DFT results

When In$_{3}$Sr$_{7}$O$_{2}$ (space group P2/m, No. 10) is calculated with r2SCAN+SOC, the density of states within about 0.4 eV of the Fermi level is 0.416 states/eV per atom.